First-principles data

crystal & symmetry & system & functional & remark & computed band gap E$_{g}$ [eV] & experiment \\
\hline
α-Bi$_{2}$Mo$_{3}$O$_{12}$ & - & using the r²SCAN-relaxed structure & r2SCANh & - & 3.6 & band gap = 2.88 eV \\
BaDy2CuO5 & Pnma & - & HSEsol & 4f levels left out & 3.7 & - \\
cubic spinel CdCr$_{2}$O$_{4}$ & - & - & B3LYP & - & 4.1 & - \\
CaZn2P2 & P-3m1 & - & r2SCAN+rVV10 & - & 1.1 & - \\
orthorhombic SiS2 & Ibam & - & MS2 & - & 3.6 & - \\
zinc-blende BSb & - & - & BEEF-vdW & - & 0.9 & - \\
In(OH)$_{3}$ & R$\bar{3}$ & - & BEEF-vdW & - & 2.9 & In(OH)3 (Im-3): band gap = 5.15 eV \\
YbCl$_{2}$ & Pbca & - & HSE06+D3 & - & 3.5 & - \\
CsBa$_{2}$SnS$_{4}$Cl & P2$_{1}$/c & - & PBE0 & - & 4.5 & CsBa2SnS4Cl (α, monoclinic): band gap = 2.6 eV \\
szomolnokite (FeSO$_{4}$·H$_{2}$O) & - & - & PBE+D3 & D3 may have made this false & 0.5 & - \\
K$_{2}$Te & Fm$\bar{3}$m & r2SCAN+rVV10 optimized structure & r2SCAN0 & - & 3.8 & - \\
cubanite (CuFe2S3) & Pnma & - & vdW-DF3-opt2 & - & 0.1 & - \\
Ca$_{5}$(BO$_{3}$)$_{3}$F & Cm & - & r2SCANh & - & 5.8 & - \\
Li2ZrF6 & P-31m & - & HSE06+D3 & - & 9.2 & - \\
scheelite-type BaMoO$_{4}$ & - & using the r²SCAN-relaxed structure & HSE06 with spin-orbit coupling & - & 5.6 & optical gap = 4.3 eV (scheelite, powder, solid-state synthesis at 900 C, crystallite size 154 nm, UV-Vis absorption) \\
L21 Ru$_{2}$VSi & - & - & LAK & - & 0.0 & - \\